First-principles data

Task: estimate the r²SCAN+U shifted to the HSE06 gap result for FeO8PuSc2 (space group Cmmm, #65).
Answer: static refractive index n(0) 2.40, high-frequency dielectric constant 5.77, RI at 589 nm 2.64, Δn (long-wavelength limit) 0.329, birefringence Δn at 589 nm 0.499 and photon energy at which the direct absorption coefficient reaches 1 μm⁻¹ 2.62 eV